Calculated properties

rev-vdW-DF2 gives the band of the O-H stretch of weakly hydrogen-bonded OH bonded to Si (one mode per cell) at the reacting site before the step O-H* + O-Ru(C5H5)* → (O)2Ru* + CpH (earlier: RuCp2 binds at O-H and loses Cp as CpH) on amorphous SiO2 with 4.1 OH per nm² (1.5 nm² cell) (remark: such values missed their lab check in r2SCAN+rVV10; one small patch, and a learned potential made the glass) an ω_harm of 3634 1/cm.
PBEsol ΔSCF on r²SCAN+rVV10 geometries gives a surface Hf atom (bonded to 7 O and F; 5.5 Å below the adsorbate-free surface's top heavy atom) beside intact adsorbed InMe3 on fluorinated monoclinic HfO2(-111) with a surface F density of 18.3 × 10¹⁴ cm⁻² (adsorbed at an areal density of 0.76/nm²) (remark: its lab check passed, but had no case like this; the surface is metastable, as it has a lower form; partly dissociated, with a bond stretched by over 18%; its calibration, in a metal, may not carry over; at best metastable, as a reacted form is lower; a bond of the surface opens; less sure for a transition metal in a compound) a Hf 4f7/2 core ionization energy (relative to the vacuum level of the surface with no adsorbate, calibrated using one experimental peak) of 23.33 eV.